DFT results

Q: What does r²SCAN give for MgZn2O3 [P3m1] (+1.5% biaxial strain in the (0001) plane, other dimensions held)?
A: The mean distance to the nearest neighbour is 1.993 Å, the shortest distance from Mg to its first shell of neighbours is 1.982 Å and the longest distance from Mg to its first shell of neighbours is 1.997 Å.